{"formula": "Hg5Se2Te3", "sg": "R3m", "case": "+2% biaxial strain in the (001) plane", "xc": "DFT (r2SCAN)", "volume per atom [A^3/atom]": 33.9}